{"compound": "Co3Zn2B2", "space_group": "Cmmm, orthorhombic", "system": "cell parameters taken from Co3Al2B2", "method": "DFT-r2SCAN", "density of states within about 0.2 eV of the Fermi energy [states/eV per atom]": 0.362, "degree of spin polarisation around EF [%]": -15.17, "maximum local spin moment [μ_B]": 1.660}
{"compound": "ordered Ti1.5Hf1.5V", "space_group": "Immm, orthorhombic", "system": "pressurized to 8 GPa", "method": "DFT-PBEsol", "mean atomic volume [Å3/atom]": 16}
{"compound": "Na3Ba3Sb2Bi", "space_group": "P-62m, hexagonal", "system": "pressurized to 3 GPa", "method": "DFT-r2SCAN", "average electron effective mass [m₀]": 0.28}
{"compound": "perovskite KZnF3", "space_group": "Pm-3m", "system": "-1.2% biaxial strain in the (110) plane", "method": "DFT-r2SCAN", "average electron effective mass [m₀]": 0.46}
{"compound": "MoCu5", "space_group": "P-62m", "method": "optB88-vdW", "remark": "doubtful: it includes the strain energy of another functional's geometry", "formation energy from the elements [eV per atom]": 0.2}
{"compound": "TiCo", "space_group": "Pm-3m, cubic", "method": "WC", "remark": "doubtful: the cell isn't fully relaxed", "density of states within about 0.2 eV of the Fermi energy [states/eV per atom]": 1.378, "⟨vF⟩ [10⁵ m/s]": 3.219, "maximum local spin moment [μ_B]": 0.000}
{"compound": "MoMnFeAl", "space_group": "F-43m, cubic", "method": "DFT-HSE06", "mean atomic volume [Å3/atom]": 12}
{"compound": "CrFeH", "space_group": "Pmma, orthorhombic", "system": "under biaxial strain of +0.75% in the (100) plane", "method": "GAM", "mean atomic volume [Å3/atom]": 8}
{"compound": "EuCa6", "space_group": "R-3, rhombohedral", "method": "DFT-PBEsol", "formation energy from the elements [eV per atom]": 0.0}
{"compound": "ordered GaAs0.75P0.25", "space_group": "P-43m, cubic", "method": "DFT-PBEsol", "bulk modulus B0 [GPa]": 73}
{"compound": "AsFCl2", "space_group": "Cm, monoclinic", "system": "pressurized to 1 GPa", "method": "rev-vdW-DF2", "hole effective mass (harmonic mean over directions) [m₀]": 1.496}
{"compound": "magnesium metastannate", "space_group": "Cmcm, orthorhombic", "method": "rigid-ion Morse (force field)", "mean atomic volume [Å3/atom]": 11}
{"compound": "PtCuAl6", "space_group": "P-6m2, hexagonal", "method": "PET-OMat-S (machine-learned potential)", "C11 [GPa]": 106.4, "C12 [GPa]": 148.9, "C13 [GPa]": 62.24, "C33 [GPa]": 163.7, "C44 [GPa]": 12.19}
{"compound": "NiPt3", "space_group": "P4/nmm, tetragonal", "method": "WC", "remark": "doubtful: it includes the strain energy of another functional's geometry", "formation energy from the elements [eV per atom]": 0.0}
{"compound": "Rh5Pd", "space_group": "P-3m1, trigonal", "method": "DFT-PBEsol", "mean atomic volume [Å3/atom]": 14}
{"compound": "GaSCl", "space_group": "P3m1, trigonal", "method": "PBEsol+D3", "calculated minimum direct energy gap [eV]": 2.429}
{"compound": "trinickel carbide", "space_group": "P6_322, hexagonal", "method": "OFR2", "density of states within about 0.2 eV of the Fermi energy [states/eV per atom]": 0.657}
{"compound": "CrV2S6", "space_group": "C2/m, monoclinic", "method": "r2SCAN+D3(BJ)", "formation energy from the elements [eV per atom]": -0.9}
{"compound": "MgCuSTe", "space_group": "P4/mmm", "system": "at 4.5 GPa", "method": "DFT-HSE06", "density of states within about 0.2 eV of the Fermi energy [states/eV per atom]": 0.276, "⟨vF⟩ [10⁵ m/s]": 6.936}
{"compound": "hexagonal trilithium antimonide", "system": "under biaxial strain of +1.2% in the (0001) plane", "method": "rSCAN", "elastic strain energy [meV/atom]": 1.329, "mean in-plane stress σ∥ (positive = tensile) [GPa]": 1.014}
{"compound": "Ir3PbB", "space_group": "R-3m, rhombohedral", "method": "DFT-PBEsol", "calculated band gap Eg [eV]": 0.0}
{"compound": "MnCo3Fe2Ni2", "space_group": "P-4m2, tetragonal", "method": "DFT (LDA)", "remark": "not the ground state; doubtful", "lowest optical phonon frequency at Γ (imaginary shown as negative) [cm-1]": 168.7}
{"compound": "FrAg2CuTe2", "space_group": "C2/m, monoclinic", "method": "DFT-PBEsol", "average electron effective mass [m₀]": 0.35}
{"compound": "Cu6MgGe", "space_group": "Cmmm, orthorhombic", "system": "ordered, space group Cmmm", "method": "PET-OMat-S (machine-learned potential)", "bulk modulus B0 [GPa]": 110}